(101) surface of α-cristobalite SiO2 with 4.9 NH2 groups per nm², band of the antisymmetric N-H stretch of weakly hydrogen-bonded NH2 bonded to Si (one mode per cell) at the reacting site before the step N-H* + SiMe3(NMe2) → N-SiMe3* + HNMe2, in-plane cell area of 1.6 nm² / PBEsol (remark: one of several forms of this termination) / d_avg of the bonds involved in the stretching mode: 1.021 Å